DFT results

We ran PET-OMat-S (machine-learned potential) on the S_Te defect (next to 3 Sb) in GeSb2Te4 (R3m) (on 1 of 16 sublattice sites) and found that its substitution energy E_sub is 0.01 eV.